DFT results

With DFT (PBEsol), we obtain for CsCu2I3 in Cmcm (+1.5% isotropic strain within the (010) plane) a hole mass (harmonic mean over directions) of 1.113 m_e, an energy relative to the unstrained cell of 1.328 meV/atom and a mean in-plane stress, positive in tension of 0.426 GPa.
Calculations on cubic SrZrO3 in Pm-3m with DFT (LDA) (remark: doubtful) yield a hole mass (harmonic mean over directions) of 1.821 m_e.
Calculations on KLiTe in P4/nmm with rev-vdW-DF2 (remark: doubtful) yield a hole mass (harmonic mean over directions) of 0.524 m_e.
With DFT (PBE), we obtain for LiSrLaZr3O9 in P3m1 a hole mass (harmonic mean over directions) of 1.614 m_e.
With DFT (LDA), we obtain for potassium metazirconate in Pnma (strained +2.25% in shear between [001] and [010]) a hole mass (harmonic mean over directions) of 2.423 m_e.
Calculations on ordered Sn0.25Si0.75O2 in C2 with DFT (r2SCAN) (remark: doubtful) yield a hole mass (harmonic mean over directions) of 4.825 m_e.
Calculations on ordered W0.5Mo0.5S2 in Pmma (at a pressure of 2 GPa) with r2SCAN+rVV10 yield a hole mass (harmonic mean over directions) of 0.646 m_e.
Calculations on a sheet of In8Te2Se5S with DFT (PBEsol) yield a hole mass (harmonic mean over directions) of 0.272 m_e.
With DFT (PBE), we obtain for BiHf2KO6 in Fm-3m (remark: doubtful) a hole mass (harmonic mean over directions) of 1.660 m_e.
Calculations on CdGa2GeO8Zn2 in Cm (under uniaxial strain of -1.5% in the [010] direction) with DFT (PBE) (remark: doubtful) yield a hole mass (harmonic mean over directions) of 2.170 m_e.
Calculations on tetragonal barium metatitanate with DFT (LDA) (remark: doubtful) yield a hole mass (harmonic mean over directions) of 1.099 m_e.
With DFT (PBEsol), we obtain for GeO4Zr in P2_1/m (under uniaxial strain of -2% in the [010] direction) a hole mass (harmonic mean over directions) of 2.277 m_e.